DFT results

With r²SCAN, we obtain for O interstitial near the amorphous ZrO₂/amorphous SiO₂ interface (0.8 Å into the amorphous ZrO2 from interface 1, bonded to 2 O at charge +2, bonded to 3 Zr at charge -2) (remark: one site in one model; a metastable level in HSE06; not converged with the cell's size; its depth differs with its charge; the same calculation in HSE06 missed its lab check) a (+2/+1) charge transition level above the VBM of amorphous ZrO₂ of 0.63 eV.